Calculated properties

We ran PBEsol on Ge$_3$Si (No. 26) and found that its computed gap between the highest occupied and lowest unoccupied levels is 0.035 eV.
We ran HSE06+D3(BJ) on S substituting for As (site 1 of 3) in AsTe (No. 164) (1 in 24) and found that its computed gap between the highest occupied and lowest unoccupied levels is 0.000 eV.
When P substituting for Ga (6-fold site) in beta-Ga2O3 (C2/m) (1 in 16) is calculated with HSE06, the computed gap between the highest occupied and lowest unoccupied levels is 2.214 eV.
We ran HSE06 on Sn$_4$Ge$_3$Si$_5$ (No. 6) and found that its computed gap between the highest occupied and lowest unoccupied levels is 0.081 eV.